First-principles data

Na<sub>2</sub>MgCl<sub>4</sub> (Pbam, orthorhombic) was studied in the RPA on the volume (on PBEsol's orbitals), where its V<sub>0</sub> (RPA) equals 21.87 Å3/atom.